Simulation summary

When interstitial W in monoclinic HfO2 in P21/c (charge +1, spin 1/2, about C1 symmetry, nucleus: O with 3 Hf at 2.03 to 2.12 Å, 2.93 Å from the atom with the most spin) is calculated with r2SCAN on HSE06 geometries, the quadrupole coupling eQVzz/h of ¹⁷O is 0.76 MHz and the net spin on the atom (in its Voronoi cell) is 0.038 electrons.
We ran DD-PBE0 on HSE06 geometries on a pair made of copper replacing zinc and the zinc vacancy in wurtzite ZnO (charge 0, spin 3/2, about C1 symmetry, nucleus: O with 1 Cu at 1.94 Å and 3 Zn at 1.94 to 2.01 Å, 1.94 Å from the atom with the most spin) (remark: sensitive to the k-mesh; the sign means little, as η is near 1) and found that its quadrupole coupling eQVzz/h of ¹⁷O is 0.96 MHz.
When P on O's site in α-quartz SiO2 in P3221 (charge 0, spin 1/2, about C1 symmetry, nucleus: O with 2 Si at 1.61 Å, 2.97 Å from the atom with the most spin) is calculated with r2SCAN on HSE06 geometries, the quadrupole coupling eQVzz/h of ¹⁷O is -5.34 MHz and the net spin on the atom (in its Voronoi cell) is 0.020 electrons.
When a pair made of nitrogen replacing oxygen and the hydrogen interstitial in rutile SnO<sub>2</sub> (charge +1, spin 1/2, about Cs symmetry, nucleus: O with 3 Sn at 2.06 to 2.07 Å, 2.93 Å from the atom with the most spin, mean of 2 alike) is calculated with r2SCAN on HSE06 geometries (remark: a lower, rearranged state exists), the quadrupole coupling eQVzz/h of ¹⁷O is 6.13 MHz and the net spin on the atom (in its Voronoi cell) is 0.008 electrons.
We ran r2SCAN on HSE06 geometries on sodium replacing gallium in monoclinic Ga<sub>2</sub>O<sub>3</sub> (charge -1, spin 1/2, on the Ga site with 6 O at a mean 2.00 Å, about C1 symmetry, nucleus: O with 3 Ga at 1.84 to 1.97 Å, 2.8 Å from the atom with the most spin) and found that its quadrupole coupling eQVzz/h of ¹⁷O is 3.66 MHz and its net spin on the atom (in its Voronoi cell) is 0.083 electrons.
When C on Al's site in alpha-Al2O3 in R-3c (charge +2, spin 1/2, about C1 symmetry, nucleus: O with 3 Al at 1.86 to 2.02 Å, with the most spin) is calculated with r2SCAN on HSE06 geometries, the quadrupole coupling eQVzz/h of ¹⁷O is -10.4 MHz and the net spin on the atom (in its Voronoi cell) is 0.667 electrons.
When germanium replacing zirconium in monoclinic ZrO<sub>2</sub> (charge +1, spin 1/2, about C1 symmetry, nucleus: O with 4 Zr at 2.15 to 2.29 Å, 2.53 Å from the atom with the most spin) is calculated with PBEsol on HSE06 geometries (remark: the sign means little, as η is near 1), the quadrupole coupling eQVzz/h of ¹⁷O is -0.56 MHz.
When a pair made of a lattice vacancy and the oxygen interstitial in diamond cubic Si in Fd-3m (charge +1, spin 1/2, about C2v symmetry, nucleus: O with 2 Si at 1.71 Å, part of the defect, 3.23 Å from the atom with the most spin) is calculated with r2SCAN on HSE06 geometries, the quadrupole coupling eQVzz/h of ¹⁷O is -6.53 MHz and the net spin on the atom (in its Voronoi cell) is 0.063 electrons.
We ran r2SCAN on HSE06 geometries on a pair made of the hydrogen interstitial and a native oxygen interstitial in HfZrO<sub>4</sub> in Pc (polar orthorhombic phase, Hf and Zr in alternate (001) planes, charge 0, spin 1/2, about C1 symmetry, nucleus: O with 1 O at 2.05 Å, 2 Zr at 2.10 to 2.16 Å and 1 Hf at 2.20 Å, 2.05 Å from the atom with the most spin) (remark: this charge is never the stable one) and found that its quadrupole coupling eQVzz/h of ¹⁷O is -5.31 MHz and its net spin on the atom (in its Voronoi cell) is 0.405 electrons.
We ran r2SCAN on HSE06 geometries on the silicon vacancy in zircon (ZrSiO<sub>4</sub>) (charge -1, spin 1/2, about C1 symmetry, nucleus: O with 1 O at 1.31 Å, part of the defect and with the most spin) (remark: the state is in doubt) and found that its quadrupole coupling eQVzz/h of ¹⁷O is 18.5 MHz and its net spin on the atom (in its Voronoi cell) is 0.646 electrons.
When a pair made of gallium on the zinc site and the zinc vacancy in InGaZnO<sub>4</sub> in P2/m (Ga and Zn ordered in rows, charge 0, spin 1/2, about Cs symmetry, nucleus: O with 1 Zn at 2.02 Å and 3 In at 2.15 to 2.19 Å, 2.71 Å from the atom with the most spin) is calculated with r2SCAN on HSE06 geometries (remark: this charge is never the stable one; the sign means little, as η is near 1), the quadrupole coupling eQVzz/h of ¹⁷O is 0.87 MHz.
When the magnesium vacancy in periclase (MgO) (charge 0, spin 1, about D4h symmetry, nucleus: O with 5 Mg at 2.01 to 2.06 Å, 3.05 Å from the atom with the most spin, mean of 4 alike) is calculated with PBEsol on HSE06 geometries (remark: HSE06, which gave the structure, may spread the hole too far; the sign means little, as η is near 1), the quadrupole coupling eQVzz/h of ¹⁷O is 0.64 MHz.